DFT results

## MnP-type IrSi (Pnma), (010) surface, 4.9 Å film
r²SCAN+SOC results
density of states N(E) averaged over approximately E$_{F}$ ± 0.2 eV: 0.386 states/eV per atom

## Y$_{2}$C (diyttrium carbide) (P-3m1), (11-20) surface, 8.9 Å thick film
r²SCAN results
density of states N(E) averaged over approximately E$_{F}$ ± 0.2 eV: 0.727 states/eV per atom

## (0001)-oriented Mg$_{2}$In$_{7}$ surface (P-31m), 14.6 Å thick film
BEEF-vdW results
remark: doubtful: the k-mesh, or the interpolation on it, may be too coarse
density of states N(E) averaged over approximately E$_{F}$ ± 0.2 eV: 0.435 states/eV per atom

## (1 0 0)-oriented Ge$_{3}$C surface (Imm2), 9.3 Å thick film
BEEF-vdW results
density of states N(E) averaged over approximately E$_{F}$ ± 0.2 eV: 0.362 states/eV per atom

## Hf2AlC MAX phase (P63/mmc), (10-10) surface, 11.2 Å film
vdW-DF3-opt2 results
density of states N(E) averaged over approximately E$_{F}$ ± 0.2 eV: 0.550 states/eV per atom

## Ti2Ru3Ga (P4/mmm), (110) surface, 8.6 Å film
r²SCAN+SOC results
density of states N(E) averaged over approximately E$_{F}$ ± 0.2 eV: 0.672 states/eV per atom

## LaPdAgSn$_{2}$ (P4/nmm)
rMS-RPBEl results
density of states N(E) averaged over approximately E$_{F}$ ± 0.2 eV: 0.416 states/eV per atom

## (1 0 1)-oriented CaLa$_{2}$Pt$_{2}$ surface (P4/mbm), 14.4 Å thick film
HSE06 results
density of states N(E) averaged over approximately E$_{F}$ ± 0.2 eV: 0.696 states/eV per atom

## RuPdAs (F-43m), (110) surface, 8.1 Å film
GAM results
density of states N(E) averaged over approximately E$_{F}$ ± 0.2 eV: 0.627 states/eV per atom

## (1 1 1)-oriented Sc$_{2}$Rh$_{6}$B surface (Fm-3m), 9.1 Å thick film
HSE06 results
density of states N(E) averaged over approximately E$_{F}$ ± 0.2 eV: 0.551 states/eV per atom

## (0 1 0)-oriented Ir$_{3}$B$_{2}$ surface (Fdd2), 12.0 Å thick film
BEEF-vdW results
density of states N(E) averaged over approximately E$_{F}$ ± 0.2 eV: 0.614 states/eV per atom

## (1 1 0)-oriented Sr$_{5}$AgZn$_{4}$ surface (P4/mmm), 5.4 Å thick film
N12 results
remark: doubtful
density of states N(E) averaged over approximately E$_{F}$ ± 0.2 eV: 0.812 states/eV per atom